Calculated properties

Formula, System, Functional, Remark, Result
gas-phase reaction Rh(hfac)(CO) + CH4 → RhH(hfac)(CH3)(CO), hfac: hexafluoroacetylacetonate, transition-state theory with Eckart tunneling on ωB97M-V//ωB97X-D3(BJ), "this method missed its lab check on rates; overstated, as the saddle lies below the reactants; may be far slower at low pressure", "log₁₀ reaction probability per collision (100 °C, high-pressure limit) -1.2; log₁₀ reaction probability per collision (200 °C, high-pressure limit) -1.7; log₁₀ reaction probability per collision (300 °C, high-pressure limit) -2.1; log₁₀ reaction probability per collision (400 °C, high-pressure limit) -2.3"
(0001)-oriented α-Al2O3 with a hydroxylated surface (15.3 bridging OH sites/nm²), "ordered monolayer of the aminosilane C15H35NOSi (O-H* + R-SiMe2(NMe2) → O-SiMe2R* + HNMe2, R = 11-hydroxyundecyl), packing density 2.56 molecules/nm², 2 per supercell", rev-vdW-DF2, this kind of calculation missed its lab check; such tilts were far too large, mean polar angle of the tail axes w.r.t. the surface normal 58 °